Calculated properties

trigonal Au2Cd2In (P-3m1, no. 164), treated as non-magnetic / r²SCAN / calculated band gap: 0.00 eV
monoclinic SiOSe (P2_1/c, no. 14) / HSE06 / calculated band gap: 4.53 eV
triclinic LiGeBr3 (P1, no. 1) / r²SCAN+rVV10 / calculated band gap: 2.55 eV
Be4H3Cl5 (P2) / r²SCAN / calculated band gap: 6.23 eV
beta-moly disilicide / r²SCAN / calculated band gap: 0.16 eV
rhombohedral trilithium hexafluoroferrate (Li3FeF6) (R3, no. 146) / HSE06 / calculated band gap: 5.40 eV
trigonal CdAlCl4 (P-3, no. 147) / HSE06+D3 / calculated band gap: 3.76 eV
monoclinic YIr3GaSi (C2/m, no. 12) / GGA-PBEsol / calculated band gap: 0.00 eV
orthorhombic Sr2LaH7 (Immm, no. 71) / r²SCAN+rVV10 / calculated band gap: 1.09 eV
orthorhombic Na2Ti2Si2O9 (Pbcn, no. 60) / HSE06 / calculated band gap: 5.14 eV
orthorhombic LiLaF4 (Amm2, no. 38) / r²SCAN / calculated band gap: 7.16 eV
InOF (Fddd) / HSE06 / calculated band gap: 3.18 eV